the reaction N(CH3)2* → CH3NCH2* + H* on Al-terminated RuAl(100); optB88-vdW//rev-vdW-DF2 (remark: not checked against measurements); reaction energy at infinite separation of the adsorbed species 0.35 eV
Cu7Cd4As (space group Pnnm), r²SCAN geometry, c < a < b setting; HSE06 + Boltzmann transport with a constant mean free path (remark: the same calculation in r2SCAN missed its lab check; a component's sign depends on the scattering that is assumed); low-field Hall coefficient R0 for H ∥ a at T = 295 K 0.946 ×10⁻¹⁰ m³/C; ordinary RH (B ∥ b, B → 0, 295 K) 0.496 ×10⁻¹⁰ m³/C; RH (ordinary, B → 0, B ∥ c, T = 295 K, negative if electron-like) 2.34 ×10⁻¹⁰ m³/C; orientationally averaged weak-field ordinary Hall coefficient at 295 K 1.26 ×10⁻¹⁰ m³/C
threefold-coordinated Ga atom with one dangling bond and three As neighbours, near the interface between HfO2 and GaAs(110), 0.9 Å into GaAs from interface 2, bottom GaAs (110) face / HfO2; HSE06 (remark: one site in one model; this method failed its lab check on Si and SiC); ET,vert(0→-1) − EV(GaAs) 1.74 eV; E_relax after vertical transition (0 → -1) 0.61 eV; ET,vert(-1→0) − EV(GaAs) 0.42 eV; E_relax after vertical transition (-1 → 0) 0.72 eV; offset ΔQ of the potential energy minima in the configuration coordinate diagram, 0/-1 5.7 amu^½ Å
Cu2O(100) slab with 5.6 bridge-bonded OH per nm² (native Cu oxide model), reaction O-H* + MoOCl4 → O-MoOCl3* + HCl, surface cell area 1.43 nm²; r2SCAN+rVV10 (remark: not checked against measurements); ΔE_rxn (separated reactants → adsorbed products) -2.27 eV; ΔE, separated reactants → separated products -1.97 eV; E_des of the gaseous product 0.30 eV